* an N vacancy near the interface of SiO2 on the polar faces of GaN, 0.7 Å into the GaN from interface 2, the N face, (000-1), of GaN against SiO2, at a site bonded to 3 Ga + 1 Si: hybrid DFT (HSE06) (remark: one site in one model; the defect moves or rebonds away from this site) net spin moment (charge state +3) 0.00 μB, shortest distance across the vacancy, Si-Ga (charge state +3) 3.03 Å
* near-interface Sn_Zn in an a-Al2O3/a-InGaZn4O7 stack, at a depth of 1.4 Å in amorphous InGaZn4O7 from interface 2, 4-fold coordinated by O: hybrid DFT (HSE06) (remark: one site in one model) net spin moment (charge state +2) 0.00 μB, length of the Sn atom's shortest bond, to O (charge state +2) 2.018 Å, intrinsic atomic orbital (IAO) charge of the Sn atom (charge state +2) 1.77 e